Simulation summary

Q: What does rVV10 give for ordered InTe0.25Se0.5S0.25 (Cm, monoclinic) (biaxially strained by -4.5% in the (100) plane)?
A: The cell volume per atom is 30 Å³/atom.

Task: estimate the r2SCAN result for ordered Sc0.5Ga0.5N (Cm, monoclinic) (remark: without LO-TO splitting).
Answer: highest-frequency Γ mode without LO–TO splitting 706 1/cm

Task: estimate the PBEsol result for CoFeTiSi (F-43m, cubic) (biaxially strained by -0.75% in the (001) plane).
Answer: cell volume per atom 11 Å³/atom

Task: estimate the r2SCAN+D3(BJ) result for ordered BaZn0.5Cd1.5AlSi (C2, monoclinic).
Answer: cell volume per atom 23 Å³/atom

Task: estimate the RPA@r2SCAN result for ordered SrSi0.5Ge0.5O3 (Fm-3m, cubic).
Answer: E_f -2.8 eV atom⁻¹

Task: estimate the HSE06 result for Cu3AuSn2 (P-3m1).
Answer: cell volume per atom 17 Å³/atom

Q: What does HSE06 give for YNa2RbCl6 (R3, rhombohedral)?
A: The theoretical minimum vertical band gap is 6.857 eV.

Task: estimate the PBEsol result for ordered Ba0.5Ca0.5 (P-3m1, trigonal).
Answer: DOS near EF (about ±0.2 eV) 1.501 states/eV per atom, Drude ħω_p (rms average over x, y and z) 2.664 eV, Drude plasma frequency for light polarized in the basal plane 2.768 eV, c-axis unscreened plasma energy 2.442 eV, (ρλ)_avg over directions 22.55 10⁻¹⁶ Ω m² and basal-plane resistivity scaling figure of merit (ρ0λ) 21.94 10⁻¹⁶ Ω m²

Task: estimate the PBEsol result for Na2CdGeS4 (I-42m).
Answer: bulk modulus 33 GPa

Task: estimate the PET-OMAD-S+D3(BJ) (machine-learned potential) result for ordered SbTeSe0.5S0.5 (P-1, triclinic) (remark: doubtful).
Answer: mixing energy relative to SbTeSe and SbTeS in the C2/m structure 4.356 meV per atom

Task: estimate the PBEsol result for chalcopyrite silver indium selenide (I-42d, tetragonal) (-4.5% strain along [110], no Poisson relaxation).
Answer: strain energy 13.96 meV per atom and applied uniaxial stress (σ > 0 for tension) -3.667 GPa

Q: What does HSE06 give for PtZnH6 (R-3, rhombohedral)?
A: The cell volume per atom is 9 Å³/atom.

Task: estimate the r2SCAN result for ordered IrBiSe0.5S0.5 (P21, monoclinic).
Answer: cell volume per atom 21 Å³/atom

Task: estimate the r2SCAN result for ordered CaSe0.25Te0.75 (R3m, rhombohedral) (remark: without LO-TO splitting).
Answer: highest-frequency Γ mode without LO–TO splitting 235 1/cm

Q: What does r2SCAN+rVV10 give for B5N4Sb (Imm2, orthorhombic) (fixed B5N4As cell)?
A: The DOS near EF (about ±0.2 eV) is 0.099 states/eV per atom.

Task: estimate the PBEsol result for Li2InScSe3S (P1).
Answer: static k value 9